| compound | system | method | remark | result |
|---|---|---|---|---|
| clean InP(110) | surface In atom (bonded to 2 P, and to F and N of the adsorbate; 0.5 Å below the adsorbate-free surface's top heavy atom) beside reacted NF3 (split into N (on In and P), 2 × F (on P) and F (on In)), 0.68 nm⁻² coverage | HSE06 ΔSCF on r2SCAN+rVV10 geometries | its lab check passed, but had no case like this; other products may be lower | core-level In 3d5/2 binding-energy shift (relative to the substrate's own line) 0.15 eV |
| hydroxylated bixbyite In2O3(111) surface with 3.4 bridging OH groups per nm² | surface In atom (bonded to 5 O; 1.5 Å below the adsorbate-free surface's top heavy atom) beside the adsorbed product of the step O-Sn(NMe2)3* + H2O → O-Sn(NMe2)2(OH)* + HNMe2 (earlier: Sn(NMe2)4 binds at O-H and loses NMe2 as HNMe2), 0.56 nm⁻² coverage | HSE06 ΔSCF on r2SCAN+rVV10 geometries | its lab check passed, but had no case like this; the product may have lower forms | core-level In 3d5/2 binding-energy shift (relative to the substrate's own line) 0.48 eV |
| bare Cu(111) | In atom (bonded to 3 Cu of the surface) of reacted InI3 (split into In (on Cu) and 3 × I (on Cu)), coverage 1.14 per nm² | r2SCAN ΔSCF on r2SCAN+rVV10 geometries | not checked against measurements; other products may be lower | core-level In 3d5/2 binding-energy shift (relative to In bonded to 3 I in gaseous InI3, after adding the adsorbate-free surface's work function) -3.45 eV; initial-state part of the In 3d5/2 shift (relative to In bonded to 3 I in gaseous InI3, after adding the adsorbate-free surface's work function) -0.97 eV; final-state (screening) part of the In 3d5/2 shift (relative to In bonded to 3 I in gaseous InI3, after adding the adsorbate-free surface's work function) -2.48 eV |